Computed values

Calculations on Mn3Al2Sn [P-3m1] with GGA-PBEsol yield a total magnetic moment per atom of 0.75 μB per atom.